transition-state theory on rev-vdW-DF2//r2SCAN+rVV10 gives the reaction Mo(PhEt)2 → C16H19Mo* + H* (by C-H scission, on the surface's metal atoms; Mo(PhEt)2 = bis(ethylbenzene)molybdenum) at a full inhibitor layer of butanethiol (bound by BuSH → C4H9S* + ½ H2; 5.6 per nm²) on bare TiN(100) (1.78 nm² cell, gas at 10 Pa) (remark: not checked against measurements; a structure isn't fully relaxed; from a constrained structure, not a true saddle; the inhibitors move aside, over an unknown barrier; the reference layer relaxed to a lower form; with estimated vibrations) a log10 of the reaction probability at 250 °C of -45.1.
transition-state theory with Eckart tunneling on ωB97M-V//ωB97X-D3(BJ) predicts that the gas-phase reaction WCl5 + SiF(OSiH3)3 → WCl4F + SiCl(OSiH3)3 (second reactant: a molecular model of a fluoride; surface modeled: silica) (remark: not checked against measurements; strong spin-orbit coupling is left out) has a log10 per-collision reaction probability (HPL, 100 °C) of -16.1, a log10 per-collision reaction probability (HPL, 200 °C) of -14.1, a log10 per-collision reaction probability (HPL, 300 °C) of -12.8 and a log10 per-collision reaction probability (HPL, 400 °C) of -11.8.
transition-state theory with Eckart tunneling on ωB97M-V//ωB97X-D3(BJ) gives the gas-phase protolysis Si(CH3)3(N(CH3)2) + HCl → SiCl(CH3)2(N(CH3)2) + CH4 (remark: this method missed its lab check on rates) a log10 per-collision reaction probability (HPL, 100 °C) of -22.4, a log10 per-collision reaction probability (HPL, 200 °C) of -18.7, a log10 per-collision reaction probability (HPL, 300 °C) of -16.2 and a log10 per-collision reaction probability (HPL, 400 °C) of -14.5.
transition-state theory with Eckart tunneling on ωB97M-V//ωB97X-D3(BJ) gives the oxidative addition MoCl4(g) + H2(g) → MoH2Cl4(g) (remark: this method missed its lab check on rates; part of the path wasn't followed, so the barrier may be higher; needs a change of spin, so may be far slower; may be far slower at low pressure) a base-10 logarithm of the high-pressure-limit probability of reaction per collision on the singlet potential energy surface at 100 °C of -33.8, a base-10 logarithm of the high-pressure-limit probability of reaction per collision on the singlet potential energy surface at 200 °C of -27.4, a base-10 logarithm of the high-pressure-limit probability of reaction per collision on the singlet potential energy surface at 300 °C of -23.2 and a base-10 logarithm of the high-pressure-limit probability of reaction per collision on the singlet potential energy surface at 400 °C of -20.2.
transition-state theory with Eckart tunneling on ωB97M-V//ωB97X-D3(BJ) predicts that the gas-phase reaction CoCp(CO) + Si(OH)(OSiH3)3 → CoH(OSi(OSiH3)3)Cp(CO) (second reactant: a molecular model of a lone silanol; surface modeled: silica) (remark: not checked against measurements; needs a change of spin, so may be far slower) has a base-10 logarithm of the high-pressure-limit probability of reaction per collision on the singlet potential energy surface at 100 °C of -20.0, a base-10 logarithm of the high-pressure-limit probability of reaction per collision on the singlet potential energy surface at 200 °C of -17.7, a base-10 logarithm of the high-pressure-limit probability of reaction per collision on the singlet potential energy surface at 300 °C of -16.1 and a base-10 logarithm of the high-pressure-limit probability of reaction per collision on the singlet potential energy surface at 400 °C of -15.0.
transition-state theory on ωB97M-V//r2SCAN+rVV10 gives the reaction O-H* + HfCp2Cl2 → O-Hf(C5H5)2Cl* + HCl (HfCp2Cl2 = dichlorobis(cyclopentadienyl)hafnium) on non-crystalline Al2O3 with 7.2 surface OH groups per square nanometer (1.11 nm² cell, gas at 10 Pa) (remark: r2SCAN+rVV10 missed its lab check on sticking probabilities; no saddle was found; one patch of a glass that a learned potential made; the slab has a lower form; with estimated vibrations) a log10 of the reaction probability at 250 °C of 0.0.
transition-state theory with Eckart tunneling on ωB97M-V//ωB97X-D3(BJ) gives the gas-phase oxidative addition RhCp + CH3OH → RhH(CH3O)Cp (remark: this method missed its lab check on rates; needs a change of spin, so may be far slower; may be far slower at low pressure) a base-10 logarithm of the high-pressure-limit probability of reaction per collision on the singlet potential energy surface at 100 °C of -8.0, a base-10 logarithm of the high-pressure-limit probability of reaction per collision on the singlet potential energy surface at 200 °C of -7.6, a base-10 logarithm of the high-pressure-limit probability of reaction per collision on the singlet potential energy surface at 300 °C of -7.2 and a base-10 logarithm of the high-pressure-limit probability of reaction per collision on the singlet potential energy surface at 400 °C of -6.9.
transition-state theory with Eckart tunneling on ωB97M-V//ωB97X-D3(BJ) gives the gas-phase silylation Ir(EtCp)(cod) + SiH4 → Ir(SiH3)(cod) + EtCpH (EtCpH: 1-ethylcyclopentadiene, cod: 1,5-cyclooctadiene) (remark: not checked against measurements) a log10 per-collision reaction probability (HPL, 100 °C) of -26.4, a log10 per-collision reaction probability (HPL, 200 °C) of -20.1, a log10 per-collision reaction probability (HPL, 300 °C) of -16.3 and a log10 per-collision reaction probability (HPL, 400 °C) of -14.3.
transition-state theory with Eckart tunneling on ωB97M-V//ωB97X-D3(BJ) gives the gas-phase reaction MoCl5 + CH3OH → Mo(CH3O)Cl4 + HCl (remark: this method missed its lab check on rates) a log10 per-collision reaction probability (HPL, 100 °C) of -5.7, a log10 per-collision reaction probability (HPL, 200 °C) of -5.6, a log10 per-collision reaction probability (HPL, 300 °C) of -5.5 and a log10 per-collision reaction probability (HPL, 400 °C) of -5.4.
transition-state theory with Eckart tunneling on ωB97M-V//ωB97X-D3(BJ) predicts that the gas-phase reaction Si(CH3)2(N(CH3)2)2 + B(OH)(OSiH3)2 → Si(CH3)2(N(CH3)2)(OB(OSiH3)2) + HN(CH3)2 (second reactant: a molecular model of boron's hydroxyl; surface modeled: silica) (remark: not checked against measurements; part of the path wasn't followed, so the barrier may be higher) has a log10 per-collision reaction probability (HPL, 100 °C) of -13.0, a log10 per-collision reaction probability (HPL, 200 °C) of -11.8, a log10 per-collision reaction probability (HPL, 300 °C) of -11.0 and a log10 per-collision reaction probability (HPL, 400 °C) of -10.4.
transition-state theory with Eckart tunneling on ωB97M-V//ωB97X-D3(BJ) predicts that the gas-phase protolysis AlH(CH3)2 + H2O2 → Al(CH3)2(OOH) + H2 (remark: this method missed its lab check on rates; overstated, as the saddle lies below the reactants) has a log10 per-collision reaction probability (HPL, 100 °C) of -2.3, a log10 per-collision reaction probability (HPL, 200 °C) of -2.8, a log10 per-collision reaction probability (HPL, 300 °C) of -3.1 and a log10 per-collision reaction probability (HPL, 400 °C) of -3.4.
transition-state theory on r2SCAN+rVV10 gives the reaction O-H* + Hf(NMe2)4 → O-Hf(NMe2)3* + HNMe2 (Hf(NMe2)4 = tetrakis(dimethylamido)hafnium) on non-crystalline Ta2O5 with 4.7 surface OH groups per square nanometer (1.27 nm² cell, gas at 10 Pa) (remark: this method missed its lab check on sticking probabilities; an upper limit; no saddle was found; one patch of a glass that a learned potential made; the slab has a lower form; with estimated vibrations) a log10 of the reaction probability at 250 °C of 0.0.